Simulation summary

We ran PBEsol on Mo2Ta2W [#12] (biaxial ε∥ = +1%, (001) plane) and found that its largest Mo–ligand distance in the first coordination shell is 2.781 Å and its out-of-plane strain ε⊥ for the (001) orientation is -1.081 %.